Computed values

crystal & system & theory & remark & CBM depth below vacuum [eV] \\
\hline
ZrS2 & sheet, two layers, turned 180°, S over a deeper S & DFT-LDA & doubtful & 5.61 \\